Task: estimate the r2SCAN+rVV10 result for a short-circuited Cr(001)/PbTiO3(001)/Cr(001) capacitor with a tetragonal P4mm film (17 cation planes thick, ending in TiO2, bcc Cr strained to fit the film, abrupt single-domain model, planes counted from the interface that the polarization points away from) (remark: not checked against measurements).
Answer: N(E_F) in cation plane 13 0.38 per eV per cation, N(E_F) in cation plane 14 0.0076 per eV per cation, N(E_F) in cation plane 15 0.55 per eV per cation, N(E_F) in cation plane 16 0.073 per eV per cation and N(E_F) in cation plane 17 0.39 per eV per cation

Q: What does DFT (PBEsol) give for an interstitial Al atom (Al_i) in zinc-blende GaAs (charge +1)?
A: The d(Al–As) to the closest As atom is 2.42 Å, the spring constant for stretching between aluminum and the closest arsenic atom is 6.9 eV/Å², the aluminum–arsenic separation for the 2nd through 4th closest neighboring arsenic atoms is 2.52 Å, the radial force constant k_r between Al and each of the 2nd to 4th closest neighbouring As atoms is 4.6 eV/Å², the d(Al–Ga) to the closest Ga atom is 2.63 Å and the spring constant for stretching between aluminum and the closest gallium atom is 3.7 eV/Å².